First-principles data

amorphous gallium zinc oxide with an atomic Ga:Zn ratio of 1:1, O atom (neighbours Ga at 1.85 Å (which has 5 O), Ga at 1.97 Å (5 O), Zn at 2.00 Å (5 O)), quenched structure 5, no defects, broadening of 1 eV, energy axis shifted so the ZnO peak matches experiment / r2SCAN with half a core hole (remark: such values missed their lab check; a learned potential made the glass) / rising-edge energy at 0.25 Mb in the O K-edge absorption spectrum: 531.78 eV / absorption-weighted mean photon energy ⟨E⟩ at the O K edge from 528 to 548 eV: 539.25 eV / energy of the 1st of 4 peaks in the oxygen K-edge X-ray absorption spectrum: 534.0 eV / E$_{peak}$ (O K-edge XAS, 2nd of 4 peaks): 538.7 eV / O K-edge XANES peak position (peak 3 of 4): 540.2 eV / energy of the 4th of 4 peaks in the oxygen K-edge X-ray absorption spectrum: 542.0 eV
hydroxylated monoclinic HfO2(-111), with 2.3 terminal OH, 2.3 bridging OH and 2.3 H2O per nm², reaction O-H* + Hf(NEtMe)4 → O-Hf(NEtMe)3* + HNEtMe (first ligand exchange), 1.31 nm² cell / r2SCAN+rVV10 (remark: so low a frequency is only rough) / transition-state ν$_{imag}$ (lower bound): 113 cm⁻¹
GaN (P6$_3$mc), primary knock-on gallium atom, WZ, 4 bonds to N, 192-atom cell, 0 K, knock-on ≈3° off [0001], 3° from head-on with a bonded atom, impact parameter b = 0.1 Å to N 1.9 Å ahead, E$_{PKA}$ = 42.8 eV, single run / HSE06 on r2SCAN geometries (remark: not checked against measurements) / trajectory maximum of E$_{pot}$ − E$_{pot}$(perfect crystal): 33.79 eV
monoclinic HfO$_2$(010) sandwiched between TiN(001) electrodes with an excess of 7.5 O atoms/nm², added O atom (bonded to 4 Ti at 2.01 to 2.31 Å; 0.3 Å into the electrode from the electrode's outer plane) at O on N's site (0.3 Å into the electrode from the electrode's outer plane) in a stack / LAK ΔSCF on r2SCAN geometries (remark: atoms' shifts narrowly missed their lab check; one small model of the interface; the shift's zero is unsure by a few tenths of an eV; includes this model's interface dipole) / O 1s binding energy minus its mean over atoms 3 to 5.5 Å from the metal in monoclinic HfO$_2$(010) without the defect: -0.43 eV